When the (10-10) surface plane of Pt3Bi4Te2 [P31m] (6.1 Å thick film) is calculated with DFT-PBEsol, the work function φ is 4.62 eV.
We ran HISS on the (100) surface plane of K2HgSnSe4 [I-42m] (12.0 Å thick film) and found that its computed band gap Eg is 2.97 eV. Experiment gives bulk K2HgSnSe4 (tetragonal) a band gap of 2.01 eV.
We ran DFT-PBEsol on In5NP4 [R3m] and found that its lowest ω_opt(Γ) (< 0 if imaginary) is 36.29 cm⁻¹.
When HfZrNb2N4 [P3m1] is calculated with DFT-r2SCAN, the ΔEf is -1.56 eV atom⁻¹.
When Al substituting for Zn in MgCdZn2O4 [Pmm2] (1 in 8) is calculated with vdW-DF-C09 (remark: doubtful: it includes the strain energy of another functional's geometry), the substitutional energy is -3.07 eV.
We ran MACE-MPA-0 (machine-learned potential) on CrCu8 [I4/mmm] and found that its atomic volume is 12.4 Å3/atom.
When a (100)-oriented slab of BaAg2Ge2 (approx. thickness 9 Å, Au instead of the outermost Ag) is calculated with DFT-r2SCAN, the work function φ is 3.77 eV.
We ran DFT-r2SCAN on a Bi dopant on a Nb site (Bi_{Nb}) in niobium diboride (NbB2) [P-3m1] (1 of 18 replaced) and found that its density of states within about 0.4 eV of the Fermi energy is 0.332 states/eV per atom.
When the (100) surface of Cu2Zn3 [Fdd2] (4.3 Å film) is calculated with DFT-HSE06 (remark: doubtful: it includes the strain energy of another functional's geometry), the surface formation energy is 0.90 J/m2.
When MnNi3Ga [C2/c] is calculated with DFT-HSE06, the magnetic moment is 1.07 μ_B/atom.
When Ca5Ga2Al [Fmmm] is calculated with DFT-r2SCAN, the density of states within about 0.4 eV of the Fermi energy is 0.734 states/eV per atom.
When Ga11SiP4As6Sb2 [Cm] is calculated with DFT-r2SCAN, the computed largest gap near EF is 0.283 eV and the computed HOMO-LUMO gap is 0.000 eV.
We ran MS-PBEl on Au substituting for Cu in BaCu2Al3 [Cmcm] (1 in 8) (remark: doubtful: it includes the strain energy of another functional's geometry) and found that its substitutional energy is -0.89 eV.
When Sc2Ni2BiSb [R3m] is calculated with PET-OMat-S (machine-learned potential), the stiffness matrix element C44 is 62.67 GPa and the ν_VRH is 0.236.
When a Pt dopant on an Ir site (Pt_{Ir}) (site 2 of 3) in La2Ir4NiGe3 [P-4m2] (1 of 12 replaced) is calculated with DFT-r2SCAN, the substitutional energy is -0.22 eV.
When a Mg dopant on an Al site (Mg_{Al}) (site 1 of 3) in Ga3Al3P5Sb [Cm] (1 of 9 replaced) is calculated with PET-MAD-S 1.6+D3(BJ) (machine-learned potential), the substitutional energy is 0.49 eV.
We ran BEEF-vdW on TiMoGe4 [Pmn21] and found that its computed band gap Eg is 0.00 eV.
When NaFeSO4F [P-1] is calculated with r2SCAN+rVV10, the maximum spin magnetic moment on a single atom is 3.478 Bohr magnetons.
We ran WC on Be2SbN3 [Cmc21] and found that its computed band gap Eg is 1.95 eV.
We ran SCAN+rVV10 on a Zr dopant on a Li site (Zr_{Li}) in antifluorite dilithium oxide (1 of 32 replaced) (remark: doubtful: it includes the strain energy of another functional's geometry) and found that its substitutional energy is 6.96 eV.
When Pb substituting for Ta in A15 Ta3Au [Pm-3n] (1 in 24) is calculated with DFT-r2SCAN, the substitutional energy is 1.38 eV.
When the (100) surface plane of V4FeGe3 [I4/mcm] (9.4 Å thick film) is calculated with BEEF-vdW (remark: doubtful), the magnetic moment is 0.44 μ_B/atom.
We ran HSEsol+SOC on the (010) surface of Zr2NiCu [P21/m] (8.3 Å film) and found that its work function φ is 3.87 eV.
We ran DFT-PBEsol on full-Heusler YPd2Sn and found that its density of states within about 0.2 eV of the Fermi energy is 0.508 states/eV per atom and its average Fermi velocity is 5.070 10⁵ m/s.